compound  space group  case  theory  enthalpy of solution of Be substituting for N [eV]  ΔH$_{sol}$(Be on N site) at saturation [eV]  volume change per Be atom substituting for N [Å^3]
orthorhombic YMoN$_2$ (yttrium molybdenum nitride)  Pnma  dilute Be solute  DFT (r2SCAN)  2.97  4.11  6.9
orthorhombic HfTi$_4$N$_6$ (hafnium titanium nitride)  Cmcm  dilute Be solute  DFT (r2SCAN)  1.77  3.80  1.4